crystal	symmetry	case	theory	remark	result
HfTi2V2N5	I4/mmm	Zr substituting for Hf, 1 in 5	r2SCAN	doubtful: the cells may differ in a second way, such as a distortion that only some of them made, so their differences needn't come from the stated change	density of states within about 0.4 eV of the Fermi energy 0.437 states/eV per atom
Ca2Cu2AsSb	P-6m2	neutral H interstitial, 24-atom cell, from the pure elements	r2SCAN	-	ΔE_f 0.33 eV
La8Zn	-	(110) film, about 8 Å thick ({100} on the underlying cubic axes), with Sm for the outermost La	PBEsol	-	density of states within about 0.2 eV of the Fermi energy 6.954 states/eV per atom; electron spin polarization in an energy window around E_F 85.75 %; maximum spin magnetic moment on a single atom 5.965 μ_B
CsNaZnS2	C2/c	(001) face, 8.2 Å slab	LDA	-	computed minimum direct band gap 1.859 eV
Ag3Cu7	P4/mmm	-	r2SCAN	-	a-axis lattice constant 2.864 Å; c 16.11 Å; ρ_calc 9.657 g/cm3; average nearest-neighbor distance ⟨d_NN⟩ 2.546 Å; shortest interatomic distance 2.459 Å
L21 GdPd2In	-	-	PBEsol	-	formation energy -0.79 eV atom⁻¹
BaMgCu	P4/nmm	neutral Mg monovacancy, 24 atoms/cell	WC	doubtful: it relaxed to a cell whose proportions differ from the given one's by over 8%	density of states within about 0.4 eV of the Fermi energy 0.710 states/eV per atom
RuAgCuO4	Imma	neutral Ag-on-Ru antisite defect, 28 atoms/cell	r²SCAN+D3(BJ)-ATM	doubtful	density of states within about 0.4 eV of the Fermi energy 0.389 states/eV per atom; electron spin polarization in an energy window around E_F 12.87 %; net spin magnetic moment per cell 3.168 μ_B; maximum spin magnetic moment on a single atom 1.429 μ_B
LaAu2ZnGa	I-4m2	Au-site Ag, substitution level 1/10	PBEsol	-	density of states within about 0.4 eV of the Fermi energy 0.596 states/eV per atom
AuSnSb	P2_13	(001) face, 10.0 Å slab	r²SCAN+SOC	-	computed band gap 0.00 eV
GaBP2	P3m1	(11-20) face, 7.0 Å slab	LDA	doubtful: it includes the strain energy of another functional's geometry	E_surf 0.61 J/m^2
Ca2SnBiO6	R3	neutral Sn-on-Ca antisite defect (site 1 of 2), supercell size: 30 atoms, reference: pure elements	r2SCAN	-	ΔE_f 1.52 eV
Ni4Cu4Zn	I4/mmm	(001) face, 3.6 Å slab	r2SCAN	-	average nearest-neighbor distance ⟨d_NN⟩ 2.408 Å; slab thickness d between the centres of the outermost atoms 1.934 Å; shortest interatomic distance 2.358 Å
CaTaNO2	I4/mcm	neutral Ca-on-Ta antisite, 40-atom cell, from the pure elements	PBEsol	-	ΔE_f 6.36 eV
SnGeN2	Ima2	Sn-site Al, substitution level 1/8	r2SCAN	-	computed E_LUMO − E_HOMO 0.146 eV
InAl3PAs3	P3m1	Se substituting for P (next to 3 Al and 1 In), 1 in 6	r2SCAN	-	a-axis lattice constant 4.065 Å; c 26.64 Å; average distance from the impurity site to the 4 nearest atoms 2.636 Å; per-atom volume change ΔV/V_0 1.103 %
K2NaSbCl6	R3	neutral K monovacancy (site 1 of 2), 30 atoms/cell	RS-DDH	-	computed largest gap near E_F 2.845 eV; computed E_LUMO − E_HOMO 2.132 eV; net spin magnetic moment per cell 1 μ_B; maximum spin magnetic moment on a single atom 0.216 μ_B
TaIr3	R-3m	(0001) face, 4.5 Å slab	PBEsol	-	work function Φ 4.95 eV
ZrS2Br2	P-1	-	PET-OMAD-S+D3(BJ) (machine-learned potential)	without LO-TO splitting	highest Γ-point phonon frequency 542 cm⁻¹
SrLa2SnO6	P2_1/c	(001) face, 12.0 Å slab	N12-SX	-	computed minimum direct band gap 3.483 eV
YWN3	C2/c	(001) face, 8.7 Å slab	HSE06	-	computed band gap 2.57 eV
Hf5ZrN4O6	Cm	neutral N vacancy (site 1 of 4), 32-atom cell, from the pure elements	r²SCAN+D3(BJ)-ATM	-	ΔE_f 5.10 eV
natrochalcite-type NaH3Co2Mo2O10	-	Co-site Cu, substitution level 1/4	r2SCAN	doubtful: two programs disagree under PBEsol	substitution energy E_sub 0.98 eV
Zn7Se6Te	Imm2	neutral Se monovacancy (site 2 of 3), supercell size: 28 atoms, reference: pure elements	PBEsol	-	ΔE_f 3.49 eV